Computed values

[MS1] Ta₇Cr₆, (10-11) film, with a thickness of about 8 Å: work function φ = 4.0 eV
[mBEEF] TiRuRhZn, (110) film, around 8 angstroms thick, outermost rhodium swapped out for nickel: theoretical bandgap energy = 0.0 eV